Compound  Space group  Case  Functional  Remark  Result
pristine Ru(0001)  -  Ru atom (in C14H16Ru; bonded to 10 C, and to Ru of the surface) of reacted Ru(EtCp)2 (split into C14H16Ru (on Ru) and 2 × H (on Ru)), adsorbed at an areal density of 0.99/nm²  RPBE ΔSCF on r²SCAN+rVV10 geometries  not checked against measurements; other products may be lower; less sure for a transition metal in a compound  core-level Ru 3d5/2 binding-energy shift (relative to Ru bonded to 10 C in gaseous Ru(EtCp)2, after adding the adsorbate-free surface's work function) -0.13 eV
gas-phase ion-pair formation e⁻ + SiMe3 → SiMe2⁺ + CH3⁻ + e⁻  -  -  ωB97M-V//ωB97X-D3(BJ)  not checked against measurements  thermochemical onset at 0 K 10.27 eV
In-Ga-Zn oxide (amorphous, 1:4:1 metal atomic ratio)  -  Zn atom (bonded to 4 O at 1.99 to 2.07 Å), non-defective cell, melt-quench realization 1  HSE06 on r²SCAN geometries  such values missed their lab check; a learned potential made the glass  zinc-67 quadrupolar coupling C_Q -20.4 MHz
gas-phase dissociation AlH(nPr) → Al(nPr) + H  -  -  CCSD(T)//ωB97X-D3(BJ)  not checked against measurements  bond dissociation energy (BDE) at 0 K 1.98 eV
Si(111), with one H on each top Si atom  -  ordered monolayer of the alkyne C14H26 (Si-H* + R-C≡CH → Si-CH=CHR*, R = dodecyl), 3.91 molecules per nm², 2 per cell  BEEF-vdW on rev-vdW-DF2 geometries  not checked against measurements  monolayer formation energy per molecule from the uncoated substrate and the vapor (negative values favorable) -2.68 eV
Ba2Pd5Ge4  Cmce  r2SCAN structure, axes c < a < b  r2SCAN  -  ρλ along the a axis at constant λ 29.3 ×10⁻¹⁶ Ω m²; ρ₀λ product along b (constant mean free path approximation) 45.7 ×10⁻¹⁶ Ω m²; ρλ along the c axis at constant λ 21.2 ×10⁻¹⁶ Ω m²; resistivity-mean free path product ρλ in the constant-λ approximation (from the orientationally averaged conductivity) 29.1 ×10⁻¹⁶ Ω m²
the gas-phase reaction Cu(thd) → Cu + thd  -  thd: 2,2,6,6-tetramethyl-3,5-heptanedionato  a collision-limit estimate on r²SCAN-D4//PBE0-D3(BJ)  not checked against measurements  upper limit of log10 k∞ (k∞ in s⁻¹) at 200 °C -19.9; upper limit of log10 k∞ (k∞ in s⁻¹) at 300 °C -13.2; upper limit of log10 k∞ (k∞ in s⁻¹) at 400 °C -8.5
Si2N2O  Cmc21  O on N's site, charge 0, spin 1/2, about C1 symmetry, nucleus: N with 3 Si at 1.73 to 1.74 Å, 2.67 Å from the atom with the most spin  r²SCAN on HSE06 geometries  this charge is never the stable one; in a test radical the isotropic part was over 25% off the all-electron value  isotropic hyperfine parameter A<sub>iso</sub> of ¹⁴N 10.1 MHz; dipolar hyperfine coupling T of ¹⁴N (A∥ = A<sub>iso</sub> + 2T) 2.65 MHz
O/Al(111) with 1.2 O atoms nm⁻² adsorbed on the originally clean surface  -  surface unit cell of 0.83 nm²  r²SCAN+rVV10  this method missed its lab check on level shifts  surface work function 4.15 eV; change in surface work function compared with the surface before modification -0.04 eV
wurtzite AlN with Mg on 12.5% of the cation sites and Ti on 12.5% of the cation sites  -  stress-free, one quasi-random Al36Mg6Ti6N48 cell  LDA  -  open-circuit longitudinal sound velocity along the c axis 9.44 km s⁻¹
amorphous InGaZnO4  -  In atom (with a share of the trapped electrons; neighbours O at 2.06, 2.22, 2.28 and 2.31 Å; nearest metal Ga at 2.62 Å; 1.58 Å from the defect) at an O vacancy (charge 0; the missing O was bonded to 2 In and 2 Ga; nearest metals In at 1.6 Å, Ga at 2.0 Å, Ga at 2.4 Å, In at 2.6 Å and Zn at 2.9 Å)  HSE06 ΔSCF on r²SCAN geometries  not checked against measurements; a learned potential made the glass  In 3d core-level binding energy shift relative to the In average in the defect-free film -0.36 eV
NiSi  Pnma  Au on Ni's site  r2SCAN  not checked against measurements  E<sub>sol</sub>(Au), μ_Au = E<sub>bulk</sub>(Au), μ_Ni = E<sub>bulk</sub>(Ni) 1.85 eV
In-Ga-Zn oxide (amorphous, 2:1:1 metal atomic ratio)  -  In atom (bonded to 5 O; 3.42 Å from the defect) at an O vacancy (charge +2; the missing O was bonded to 2 In and 1 Ga; nearest metals In at 2.2 Å, Ga at 2.9 Å, Zn at 3.2 Å, In at 3.4 Å and Ga at 3.8 Å)  r2SCAN  not checked against measurements; a learned potential made the glass; without the cell's charged background, about 0.2 eV higher per unit of positive charge; with the core hole its sign may differ  initial-state In 1s core-level shift (CLS) from the mean In binding energy in the defect-free film 0.08 eV; initial-state chemical shift of the In 1s XPS binding energy from the same atom's defect-free value 0.07 eV
isolated I adatom on an unsupported hBN monolayer  -  -  rev-vdW-DF2  not checked against measurements  binding energy of the free neutral atom to the sheet (positive if bound) 0.41 eV
orthorhombic Sb2Se3  Pnma  Er on Sb's site, on the 4c site with 6 Se neighbours at a mean 2.95 Å  HSE06  the carriers may be the host's own; a charge may not be stable; 4f levels left out  (2-/0) CTL above the VBM 1.36 eV; (2-/0) CTL below the CBM 0.11 eV
a Si dangling bond (backed by two Si and one O) with added Cl near the interface of HfO2 on Si(001)  -  0.5 Å into the Si from interface 1, the upper (001) face of Si against HfO2  HISS  one site in one model; shallow levels aren't counted; a lower structure may be missing; the passivant also bonds to other atoms  stable defect charge state q from VBM to CBM of Si 0.00 e